Simulation summary

Formula  System  Functional  Remark  Result
the reaction SiH3CH3* → CH3* + SiH3* on Si-terminated NbSi2(10-12) precovered with 16.9 Nb per nm²  1.53 nm² cell  RPBE//rev-vdW-DF2  the surface itself rearranges; the layer rearranges into a lower form than its reference; the layer is metastable; only an estimate, as no saddle converged  saddle-point energy with respect to the gaseous reactant -0.97 eV
Ag interstitial defect in hydrogenated amorphous silicon nitride with excess Si (SiN:H, 13 at.% H)  q = +1 e, Fermi level in mid-gap, arithmetic mean over the global-minimum sites of the cells  HSE06 on r2SCAN geometries  not checked against measurements; the glass is a bond-switching model  E_sol (ref. free Ag atom) -0.61 eV
Al2O3 film on the Al0.25Ga0.75N(0001) substrate  N atom (bonded to 2 Al at 1.89 to 2.15 Å and 2 Ga at 1.94 to 1.96 Å; 3.2 Å from the defect's centre; 0.8 Å into the Al0.25Ga0.75N from the interface at the N face (000-1) of Al0.25Ga0.75N) at an N dangling bond (backed by three Al) (charge 0; spin moment 1 μB; 1.3 Å into the Al0.25Ga0.75N from the interface at the N face (000-1) of Al0.25Ga0.75N) in a stack  PBEsol ΔSCF on HSE06 geometries  atoms' shifts narrowly missed their lab check; one small model of the interface; the glass has partly ordered  N 1s binding-energy shift excluding final-state screening, vs. the same atom with no defect -0.01 eV; core-hole screening contribution to the N 1s shift with respect to the same atom in the absence of the defect -0.03 eV
near-interface V_As plus F for Al2O3 on Ga-terminated GaAs(001)  1.7 Å into GaAs from interface 1 (cation-terminated top (001) face of GaAs, in contact with Al2O3)  HISS  one site in one model; one charge is only metastable; includes a wider rearrangement of the stack; its depth differs with its charge; the same calculation in HSE06 missed its lab check  thermodynamic charge transition level ε(+1/0) referenced to the GaAs valence band maximum -0.07 eV; thermodynamic charge transition level ε(0/-1) referenced to the GaAs valence band maximum 1.93 eV